DFT results

* bare (111) face of copper, reaction Ru(EtCp)2 → Ru(EtCp)* + EtCp* (Ru(EtCp)2 = bis(ethylcyclopentadienyl)ruthenium) at a full inhibitor layer of butylamine (bound by BuNH2 → C4H10N* + ½ H2; 6.1 per nm²), less one molecule per cell,, 1.48 nm² periodic slab model: r2SCAN+rVV10 (remark: not checked against measurements; from a constrained structure, not a true saddle; the inhibitors move aside, over an unknown barrier) E_TS − E(separated reactants) 5.51 eV, reaction barrier from the adsorbed state 6.24 eV, ΔE‡ shift of the TS level by the inhibitor (inhibited − uninhibited, best site on each) 5.64 eV
* amorphous Al2O3 with 7.2 OH per 100 Å² of surface, reaction O-H* + Mo(MeCp)(CO)2(NO) → O-Mo(CO)2(NO)* + MeCpH (Mo(MeCp)(CO)2(NO) = dicarbonyl(methylcyclopentadienyl)(nitrosyl)molybdenum) at a full inhibitor layer of acetylacetone (enol) (bound by Hacac + OH* → C5H7O2* + H2O; 3.6 per nm²), less one molecule per cell,, 1.11 nm² periodic slab model: optB88-vdW//r2SCAN+rVV10 (remark: not checked against measurements; one patch of a glass that a learned potential made; the slab has a lower form) E_TS − E(separated reactants) 0.96 eV, reaction barrier from the adsorbed state 1.82 eV, ΔE‡ shift of the TS level by the inhibitor (inhibited − uninhibited, best site on each) 0.96 eV, reaction energy from the separated reactants to the adsorbed products 0.36 eV, ΔE_rxn (separated reactants → separated products) 0.51 eV
* bare (110) face of tungsten, reaction [C5H4N]* + Hf(OtBu)4 → OtBu* + [C5H4N]Hf(OtBu)3* (Hf(OtBu)4 = tetrakis(tert-butoxo)hafnium) at a full inhibitor layer of pyridine (bound by pyridine → C5H4N* + ½ H2; 4.7 per nm²), less one molecule per cell,, 1.48 nm² periodic slab model: rev-vdW-DF2//r2SCAN+rVV10 (remark: not checked against measurements; from a constrained structure, not a true saddle) E_TS − E(separated reactants) 3.15 eV, reaction barrier from the adsorbed state 4.28 eV
* amorphous SiO2 with 4.1 OH per nm², reaction O-[C5H13O2Si]* + Hf(NEtMe)4 → O-Hf(NEtMe)3* + [C5H13O2Si]NEtMe (Hf(NEtMe)4 = tetrakis(ethylmethylamido)hafnium) at a full inhibitor layer of trimethoxy(propyl)silane (bound by Si(nPr)(OMe)3 + H* → SiC5H13O2* + CH4O; 2.8 per nm²), less one molecule per cell,, 1.45 nm² cell: ωB97M-V//r2SCAN+rVV10 (remark: not checked against measurements; one patch of a glass that a learned potential made; the slab has a lower form) E_TS − E(separated reactants) 0.74 eV, reaction energy from the separated reactants to the adsorbed products 0.17 eV, ΔE_rxn (separated reactants → separated products) -0.53 eV
* amorphous SiCN:H dielectric whose H atomic fraction is 21% (represented by Si46N32C26H28), reaction Si-C + H2O → Si-OH + H-C of one molecule with one Si-C bond, at one 1.92 Å bond picked for a low transition state, with the attacked Si bonded to 1 H, 1 N and 2 C, and the leaving C to 1 H and 3 Si at angles of 97°, 112° and 133° to the bond: r2SCAN+rVV10 (remark: barely checked against measurements; the glass is a bond-switching model; other bonds change too; this glass's gap and easiest reactions may be those of defects; probably about 0.2 eV too low, to judge by coupled cluster on molecules) E_TS (vs. free gas + empty glass) 0.12 eV, barrier height from the molecule's lowest-energy configuration adjacent to the bond 0.69 eV
* amorphous HfO2 with 6.7 OH per 100 Å² of surface, reaction [C4H7O2]* + HfCp(NMe2)3 → NMe2* + [C4H7O2]Hf(C5H5)(NMe2)2* (HfCp(NMe2)3 = (cyclopentadienyl)tris(dimethylamido)hafnium) at a full inhibitor layer of butanoic acid (bound by nPrCOOH + OH* → C4H7O2* + H2O; 5.0 per nm²), 1.19 nm² periodic slab model: rev-vdW-DF2//r2SCAN+rVV10 (remark: not checked against measurements; from a constrained structure, not a true saddle; one patch of a glass that a learned potential made) E_TS − E(separated reactants) 3.64 eV, reaction barrier from the adsorbed state 4.29 eV
* clean TiN(100) surface, reaction [C6H13S]* + Ru(EtCp)2 → EtCp* + [C6H13S]Ru(EtCp) (Ru(EtCp)2 = bis(ethylcyclopentadienyl)ruthenium) at a full inhibitor layer of hexanethiol (bound by HexSH → C6H13S* + ½ H2; 5.6 per nm²), less one molecule per cell,, 1.78 nm² periodic slab model: rev-vdW-DF2//r2SCAN+rVV10 (remark: not checked against measurements; from a constrained structure, not a true saddle) E_TS − E(separated reactants) 5.63 eV, reaction barrier from the adsorbed state 6.19 eV
* disordered RuO2 layer on Ru(0001), with 3.8 OH per nm² (a model of ruthenium's native oxide), reaction O-[C3H9Si]* + MoCl5 → O-MoCl4* + [C3H9Si]Cl at a full inhibitor layer of (dimethylamino)trimethylsilane (bound by SiMe3(NMe2) + H* → SiC3H9* + C2H7N; 2.5 per nm²), 1.57 nm² cell: optB88-vdW//r2SCAN+rVV10 (remark: not checked against measurements; from a constrained structure, not a true saddle; its electronic state is in doubt; one patch of a glass that a learned potential made; other bonds change too) E_TS − E(separated reactants) 1.29 eV, reaction barrier from the adsorbed state 2.10 eV
* β-Si3N4(0001) with 6.0 OH and 6.0 NH per nm², carrying the product of O-H* + MoO2Br2 → O-MoO2Br* + HBr, reaction MoO2Br* + H2 → MoHOBr(OH)*, 1.50 nm² periodic slab model: rev-vdW-DF2//r2SCAN+rVV10 (remark: not checked against measurements; the reference surface relaxed to a lower form; the slab has a lower form) E_TS − E(separated reactants) 1.54 eV, reaction energy from the separated reactants to the adsorbed products 0.38 eV
* amorphous Ta2O5 with 4.7 OH per 100 Å² of surface, reaction [C6H5N]H* + MoO2Cl2 → [C6H5N]MoOCl2(OH)* at a full inhibitor layer of aniline (bound by aniline + OH* → C6H6N* + H2O; 3.9 per nm²), 1.27 nm² periodic slab model: HSE06-D3(BJ)//r2SCAN+rVV10 (remark: not checked against measurements; one patch of a glass that a learned potential made; the slab has a lower form) E_TS − E(separated reactants) 0.67 eV, reaction barrier from the adsorbed state 1.34 eV, reaction energy from the separated reactants to the adsorbed products 0.40 eV
* amorphous MoO3, OH coverage 4.1 nm⁻² (native MoOx model), reaction O-H* + Hf(NMe2)4 → O-Hf(NMe2)3* + HNMe2 (Hf(NMe2)4 = tetrakis(dimethylamido)hafnium) at a full inhibitor layer of aniline (bound by aniline + OH* → C6H6N* + H2O; 2.7 per nm²), 1.46 nm² periodic slab model: HSE06-D3(BJ)//r2SCAN+rVV10 (remark: not checked against measurements; a structure isn't fully relaxed; from a constrained structure, not a true saddle; its electronic state is in doubt; one patch of a glass that a learned potential made) E_TS − E(separated reactants) -0.47 eV, reaction barrier from the adsorbed state 1.50 eV
* amorphous SiCN:H dielectric whose H atomic fraction is 39% (represented by Si36N22C28H54), reaction Si-N + H2O → Si-OH + H-N of one molecule with one Si-N bond, lowest identified by screening such bonds: PBE0-D3(BJ) on r2SCAN+rVV10 geometries (remark: barely checked against measurements; the glass is a bond-switching model; probably about 0.2 eV too low, to judge by coupled cluster on molecules) E_TS (vs. free gas + empty glass) 0.41 eV
* bare (110) face of molybdenum, reaction [C6H17N2Si]* + MoO2(acac)2 → acac* + [C6H17N2Si]MoO2(acac)* (MoO2(acac)2 = bis(acetylacetonato)dioxomolybdenum) at a full inhibitor layer of bis(dimethylamino)dimethylsilane (bound by SiMe2(NMe2)2 → SiC6H17N2* + ½ H2; 2.0 per nm²), 1.54 nm² periodic slab model: rev-vdW-DF2//r2SCAN+rVV10 (remark: not checked against measurements; from a constrained structure, not a true saddle) E_TS − E(separated reactants) 2.97 eV
* amorphous InGaZnO4 with 6.9 OH per nm², reaction [C4H9S]* + Ru(EtCp)2 → EtCp* + [C4H9S]Ru(EtCp) (Ru(EtCp)2 = bis(ethylcyclopentadienyl)ruthenium) at a full inhibitor layer of butanethiol (bound by BuSH + OH* → C4H9S* + H2O; 5.2 per nm²), 1.16 nm² cell: HSE06-D3(BJ)//r2SCAN+rVV10 (remark: not checked against measurements; from a constrained structure, not a true saddle; one patch of a glass that a learned potential made; the slab has a lower form) E_TS − E(separated reactants) 3.25 eV, reaction barrier from the adsorbed state 3.96 eV
* bare (0001) face of ruthenium, reaction [C2H5O]* + Hf(OtBu)4 → OtBu* + [C2H5O]Hf(OtBu)3 (Hf(OtBu)4 = tetrakis(tert-butoxo)hafnium) at a full inhibitor layer of ethanol (bound by EtOH → C2H5O* + ½ H2; 5.7 per nm²), 1.57 nm² periodic slab model: r2SCAN+rVV10 (remark: not checked against measurements; from a constrained structure, not a true saddle) E_TS − E(separated reactants) 3.11 eV, reaction barrier from the adsorbed state 3.98 eV
* amorphous TiO2 with 4.1 OH per 100 Å² of surface, reaction Ru(tmm)(CO)3 → Ru(tmm)(CO)2* + CO (Ru(tmm)(CO)3 = tricarbonyl(trimethylenemethane)ruthenium) at a full inhibitor layer of acetic acid (bound by AcOH + OH* → C2H3O2* + H2O; 4.1 per nm²), 1.46 nm² periodic slab model: r2SCAN+rVV10 (remark: not checked against measurements; an unconfirmed saddle; one patch of a glass that a learned potential made) E_TS − E(separated reactants) 1.15 eV, reaction barrier from the adsorbed state 1.94 eV, ΔE‡ shift of the TS level by the inhibitor (inhibited − uninhibited, best site on each) 0.17 eV
* BPSG with an atomic ratio B:P:Si = 3:2:14 (modeled as Si28B6P4O75), reaction B-O + H2O → B-OH + H-O of one molecule with one B-O bond, arithmetic mean across 3 typical bonds: r2SCAN+rVV10 (remark: barely checked against measurements; the glass is a bond-switching model; probably about 0.2 eV too low, to judge by coupled cluster on molecules) E_TS (vs. free gas + empty glass) 0.77 eV, barrier height from the molecule's lowest-energy configuration adjacent to the bond 1.33 eV
* glassy Ta3N5, reaction Ta-N + H2O → Ta-OH + H-N of one molecule with one Ta-N bond, breaking one 2.06 Å bond, chosen for its low saddle-point energy, between an attacked Ta with 6 N ligands and a leaving N linking 3 Ta at 103° and 119° to the bond: rev-vdW-DF2 on r2SCAN+rVV10 geometries (remark: barely checked against measurements; a learned potential made the glass; other bonds change too; probably about 0.2 eV too low, to judge by coupled cluster on molecules; the search is unsure in glasses with a metal; the attacked bond doesn't fully break) E_TS (vs. free gas + empty glass) -0.16 eV
* organosilica glass (SiCOH) with equimolar CH3 and Si (model composition Si22C22O33H66), reaction Si-O + H2O → Si-OH + H-O of one molecule with one Si-O bond, arithmetic mean across 3 typical bonds: r2SCAN+rVV10 (remark: barely checked against measurements; the glass is a bond-switching model; probably about 0.2 eV too low, to judge by coupled cluster on molecules) E_TS (vs. free gas + empty glass) 1.26 eV, barrier height from the molecule's lowest-energy configuration adjacent to the bond 1.61 eV